Computed values

At the DFT-PBEsol level, SrAgAuSiTe3Se (P1) (remark: doubtful: the cell and its end members may not have kept one structure) shows an enthalpy of mixing ΔH<sub>mix</sub> from the P1 end members SrAg<sub>2</sub>SiTe<sub>3</sub>Se and SrAu<sub>2</sub>SiTe<sub>3</sub>Se of -9.899 meV per atom.